DFT results

crystal  symmetry  system  functional  result  observed
Pt7Pd  Fm-3m, No. 225  -  r²SCAN  shear modulus 60 GPa; E-modulus 166 GPa  -
Cr2VC2  Cmcm, No. 63  -  r²SCAN  maximum local magnetic moment 1.83 Bohr magnetons; saturation magnetization 0.00 T; magnitude of the spin polarisation of the Fermi-level density of states 0.00 %; energy by which FM order is favored over the best competing order -117 meV per magnetic atom  -
Nb2Ba2TeO10  Pbca, No. 61  -  r²SCAN+rVV10  E_form -2.74 eV per atom  -
beta-NaFeO2-type SnMgN2  -  neutral v_{N} defect, N-rich  r²SCAN  defect formation enthalpy ΔH_f 1.90 eV  -
α-Fe2O3  R-3c, No. 167  -  r²SCAN+U+rVV10  maximum local magnetic moment 3.88 Bohr magnetons; saturation magnetization 0.00 T; energy by which FM order is favored over the best competing order -260 meV per magnetic atom  ordered moment 5 μB (α, corundum, for Fe, approximate, neutron diffraction), saturation magnetisation 0.003 T (α, weak moment of canted antiferromagnet)
AuRb4I3  Cmmm, No. 65  -  HSE  calculated energy gap 3.86 eV  -
(221)-oriented L12-ordered Ni3Co surface  -  -  r²SCAN  E_surf 2.38 J/m2  -
Ga15BiAg16Te8S24  P1, No. 1  -  r²SCANh  magnetic moment per atom 0.00 μB/atom  -
(0001)-oriented SnCuSc surface  P63mc, No. 186  -  r²SCAN  E_surf 1.55 J/m2  -
AlNi3O6  P-3m1, No. 164  -  r²SCANh  E_form -1.66 eV per atom  -
(110)-oriented Rb2TeSe4 surface  C2/m, No. 12  -  r²SCAN+rVV10  ionization energy 3.81 eV  -
hexagonal ε-NbN  -  -  r²SCAN  E_form -1.16 eV per atom  NbN (phase not stated): formation enthalpy -56.2 kcal/mol, or -1.22 eV/atom (298 K)